DFT results

When an O atom (bonded to 2 Ga and 2 Zn; 3.13 Å from the defect) at an O vacancy (charge 0; the missing O was bonded to 1 Ga and 3 Zn; nearest metals Zn at 2.1 Å, Zn at 2.1 Å, Zn at 2.5 Å, Ga at 2.6 Å and Ga at 3.1 Å) in amorphous indium gallium zinc oxide with an atomic ratio of In:Ga:Zn = 1:3:6 is calculated with r²SCAN (remark: not checked against measurements; a learned potential made the glass; with the core hole its sign may differ), the initial-state O 1s binding-energy shift (relative to its element's mean in the defect-free film) is 0.03 eV and the initial-state O 1s binding-energy shift (relative to the same atom without the defect) is -0.37 eV.
We ran r2SCAN+rVV10 on Hf(NEtMe)4 adsorbed on amorphous SiO2 with 4.1 F per nm² (0.69 intact molecules per nm²) (remark: one small patch, and a learned potential made the glass; the surface is metastable, as it has a lower form) and found that its shortest bond from adsorbate Hf to surface O is 2.26 Å, its shortest bond from adsorbate N to surface Si is 1.88 Å, its largest change in Hf-N bond length on adsorption is 0.279 Å, its largest change in C-N bond length on adsorption is 0.040 Å and its largest change in C-H bond length on adsorption is -0.012 Å.
We ran transition-state theory on optB88-vdW//r2SCAN+rVV10 on the reaction MoCl5 → MoCl4* + Cl* at a full inhibitor layer of butylphosphonic acid (bound by BuPO3H2 → PC4H10O3* + ½ H2; 5.7 per nm²), less one molecule per cell, on clean Ru(0001) surface (1.57 nm² surface unit cell, gas-phase pressure of 10 Pa) (remark: not checked against measurements; each molecule is taken to wait as the bound ion; from a constrained structure, not a true saddle; includes a rearrangement of the surface; its electronic state is in doubt; other bonds change too; the adsorbed precursor is ionized, so this holds only at about one per cell; the inhibitors move aside, over an unknown barrier; the reference layer relaxed to a lower form; the top may be a constrained point on the way into the layer; with estimated vibrations) and found that its log10 of the net rate per site in s⁻¹, ignoring competing reactions (250 °C) is -11.4, its log10 of the net rate per site in s⁻¹, ignoring competing reactions (400 °C) is -6.2 and its log10 of the net rate per site in s⁻¹, ignoring competing reactions (550 °C) is -4.5.
When the reaction CCHCHCHCO* → CCHCHCHC* + O* on Ni(111) is calculated with r2SCAN+rVV10//rev-vdW-DF2 (remark: not checked against measurements), the reaction energy (each species adsorbed separately) is -0.62 eV.
When hexagonal gallium nitride (P6_3mc) (wurtzite-type, equal biaxial tensile strain parallel to (10-10), out-of-plane lattice parameter optimized) is calculated with RPBE, the mean in-plane true stress (at 12% biaxial strain) is 25.5 GPa.
We ran HSE06 on r2SCAN+rVV10 geometries on a vacancy of oxygen at the 180-degree domain wall on (010) in polar orthorhombic (Pca21) HfO2 (no sign change of the tetragonal X2⁻ mode, polar layers in register, net charge +1, defect at fractional position (0.25, 0.75, 0.25) of the nonpolar parent, O site with CN = 3, wall area 53 Å² per defect, wall migration by the shift-inside path (O stays in its cation tetrahedron)) (remark: not checked against measurements) and found that its barrier for the same area of wall without the defect is 0.254 eV.
We ran r2SCAN ΔSCF on Al on Zn's site next to Mg on Zn's site in InGaZnO4 (P2/m) (Ga and Zn ordered in rows, charge +1, atom: Al with 5 O at 1.79 to 2.23 Å, part of the defect) (remark: such values missed their lab check, which had only other elements) and found that its core-level Al 2p binding-energy shift (relative to Al on Ga's site at charge 0) is 0.58 eV, its initial-state part of the Al 2p shift (relative to Al on Ga's site at charge 0) is 0.54 eV and its final-state (screening) part of the Al 2p shift (relative to Al on Ga's site at charge 0) is 0.04 eV.
When the gas-phase reaction Al(EtCp) → Al(CH3) + cyclo[C(CH2)CHCHCHCH] is calculated with RPBE//PBE0-D3(BJ) (remark: the same calculation in ωB97M-V missed its lab check on main-group barriers), the activation enthalpy at 298 K (one step) is 222.9 kJ/mol.
When the etch step (*Si)Si(OH)3 + HF(g) → *SiH + SiF(OH)3(g) (HF breaking the last Si-Si back bond) on H-covered Si(111) with one adatom bound to each topmost Si (1.15 nm² surface cell) is calculated with r2SCAN+rVV10, the Si-F distance at the transition state (a bond that the reaction forms) is 2.11 Å, the Si-H distance at the transition state (a bond that the reaction forms) is 1.76 Å, the F-H distance at the transition state (a bond that the reaction breaks) is 1.26 Å, the Si-Si distance at the transition state (a bond that the reaction breaks) is 2.66 Å and the lower bound on the transition state's imaginary frequency is 901 cm-1.
We ran ωB97M-V/SMD//B3LYP-D4 on the aqueous cleavage of the Ti-O bond of Ti(OH)3-OTi(OH)3 (a cluster model of TiO2) by H2O2 (keeping its O-O bond) (3 further explicit waters, etchant at 1 mol/L, a path on which the metal first binds the new group) (remark: this method missed its lab check; includes the metal's uptake of water; the metal may hold too few waters; forms with a further bridge, which can be much lower, were left out) and found that its electronic energy of the third intermediate relative to the separated reactants (with the bond whole and a new group other than water on the metal) is -112.5 kJ/mol, its electronic energy of the fourth transition state relative to the separated reactants (H transfer) is -40.4 kJ/mol, its electronic energy of the fourth intermediate relative to the separated reactants (with the bond whole and a new group other than water on the metal) is -104.4 kJ/mol, its electronic energy of the fifth transition state relative to the separated reactants (Ti-O breaks) is -67.0 kJ/mol and its electronic energy of the product complex relative to the separated reactants is -84.8 kJ/mol.
We ran binary-encounter-Bethe (BEB) theory on Hartree-Fock orbitals with an ωB97M-V threshold on gaseous SiCl4(PMe3) (name: tetrachloro(trimethylphosphine)silicon) (remark: not checked against measurements) and found that its electron-impact ionization rate coefficient (Maxwellian electrons, kT = 2 eV) is 4.9e-16 m³/s, its electron-impact ionization rate coefficient (Maxwellian electrons, kT = 3 eV) is 4.5e-15 m³/s, its electron-impact ionization rate coefficient (Maxwellian electrons, kT = 5 eV) is 3.2e-14 m³/s and its electron-impact ionization rate coefficient (Maxwellian electrons, kT = 10 eV) is 1.8e-13 m³/s.
When the gas-phase dissociative ionization e⁻ + InF3(SMe2) → InF3 + Me2S⁺ + 2 e⁻ is calculated with ωB97M-V//ωB97X-D3(BJ) (remark: not checked against measurements), the thermochemical threshold energy at 0 K is 9.87 eV.